## Zr4PtGa (I422), Hf_Zr, 1 out of 16
rev-vdW-DF2 results
electronic density of states near the Fermi level (within about 0.4 eV): 1.079 states/eV per atom

## Ti2CoNi2Si10 (R-3m), Ti_Si^{×} (next to 1 Ni, 3 Si and 3 Ti), 45-site supercell
DFT (r2SCAN) results
mean outward NN displacement Δr around the defect: 0.104 angstrom
largest atomic shift in the host crystal: 0.330 angstrom

## D022 TaAl3 (I4/mmm), In_Al (site 2 of 2), 1 out of 27
BLYP results
remark: doubtful: it includes the strain energy of another functional's geometry
ΔE_sub: 1.4 eV

## Ag2Zn8Ga(001) surface (C2/m), 12.7 Å thick film
DFT-PBEsol results
calculated bandgap energy: 0.0 eV

## YTiGe (I4/mmm)
PBEsol+DMFT results
largest paramagnetic-state d-shell local moment at long times: 0.546 μ_B
instantaneous d-shell moment (maximum over sites): 1.701 μ_B

## B5N4P(100) surface (I-4), 6.0 Å thick film
hybrid DFT (HSE06) results
surface energy per unit area: 2.9 J/m^2

## Sr2Ni3 (P-3m1)
MACE-MPA-0 (machine-learned potential) results
softest optical mode frequency at q = 0 (negative if unstable): 50.10 cm^-1

## YTiNbIr2 (I-4m2)
PET-OMAD-S (machine-learned potential) results
bulk modulus B0: 159 GPa

## NbV4In (F-43m), neutral vanadium on the In site, 24-site supercell
DFT-PBEsol results
electronic density of states near the Fermi level (within about 0.4 eV): 1.161 states/eV per atom

## Pd2Al(100) surface (Pnma), 8.1 Å thick film
WC results
electronic density of states near the Fermi level (within about 0.2 eV): 0.421 states/eV per atom

## RhPd4Ni4 (I4/mmm), (110) surface, 11.2 Å film
DFT-PBEsol results
average distance from each atom to its closest neighbor: 2.530 angstrom
extent of the slab's atomic coordinates along the surface normal: 9.285 angstrom
separation of the closest pair of atoms: 2.455 angstrom

## HfNb2Se6 (C2/m), sheet, 1 layer
r2SCAN+SOC results
electronic density of states near the Fermi level (within about 0.2 eV): 0.567 states/eV per atom

## AuAgF6 (P312), Ag_i^{×}, 24-site supercell
DFT (r2SCAN) results
remark: doubtful
net spin magnetization integrated over the cell: 1 μ_B
largest atomic spin magnetic moment: 0.223 μ_B

## YbAl2Ge2(0001) surface (P-3m1), 6.7 Å thick film
DFT (r2SCAN) results
work function φ: 4.1 eV

## Zr3ScIr6In4 (Pm)
DFT-PBEsol results
volume: 18 Å^3/atom

## elpasolite K2NaCrF6, F_i^{×}, 30-site supercell
RS-DDH results
calculated gap between the highest occupied and lowest unoccupied levels: 6.111 eV
net spin magnetization integrated over the cell: 8 μ_B
largest atomic spin magnetic moment: 2.583 μ_B

## LuVO3 perovskite
hybrid DFT (HSE06) results
magnetization M: 0.4 μB/atom

## ScRhZn4 (F-43m)
r2SCAN+D3(BJ)-ATM results
calculated largest spacing between adjacent energy levels near the Fermi level: 0.495 eV
calculated gap between the highest occupied and lowest unoccupied levels: 0.495 eV

## Mg3ZnO4 (C2/c), Na substituting for Mg (site 2 of 2), 1 in 12
DFT-PBEsol results
ΔE_sub: 4.1 eV

## MoInO4 (I41md)
DFT-PBEsol results
electronic density of states near the Fermi level (within about 0.4 eV): 0.395 states/eV per atom
DOS spin polarization near EF: 33.88 %
largest atomic spin magnetic moment: 0.756 μ_B

## Rb2ZnAsH (P21/m)
PET-OMat-S (machine-learned potential) results
softest optical mode frequency at q = 0 (negative if unstable): 41.82 cm^-1

## CaHgSn (P63mc)
DFT (r2SCAN) results
volume: 26 Å^3/atom

## TaNbCrRu (P4mm), (110) surface, 10.9 Å film
hybrid DFT (HSE06) results
calculated bandgap energy: 0.0 eV

## GaAl3P3As (P3m1), (11-20) surface, 3.9 Å film
DFT (LDA) results
remark: doubtful: it includes the strain energy of another functional's geometry
surface energy per unit area: 0.8 J/m^2

## Sr3HfGe2O9 (P-3m1), Bi_Ge, 1 out of 6
r2SCAN+D3(BJ)-ATM results
net spin magnetization integrated over the cell: 0.927 μ_B
largest atomic spin magnetic moment: 0.158 μ_B

## SrAu2P (I-4m2), (100) surface, 6.5 Å film
DFT (r2SCAN) results
electronic density of states near the Fermi level (within about 0.2 eV): 0.487 states/eV per atom

## CsCuS(100) surface (Cmcm), 5.3 Å thick film
r2SCAN+SOC results
calculated bandgap energy: 1.7 eV

## SbTe (P-3m1), Pd_Sb (site 2 of 3), 1 out of 24
r2SCAN+D3(BJ) results
remark: doubtful: the moment doesn't fit the electron count, so bands are partly filled on this k-mesh
net spin magnetization integrated over the cell: 1.222 μ_B
largest atomic spin magnetic moment: 0.452 μ_B

## NiAuSn6 (R-3), (10-10) surface, 3.7 Å film
r2SCAN+rVV10 results
work function φ: 4.5 eV

## KNa2Cu3P2 (R-3m), Sr_Na, 1 out of 8
DFT (r2SCAN) results
ΔE_sub: -0.4 eV

## CoAgCu (P2/m)
r2SCAN+rVV10 results
magnetization M: 0.6 μB/atom

## Rh2Sb (Pnma), (100) surface, 5.7 Å film
DFT-PBEsol results
work function φ: 4.6 eV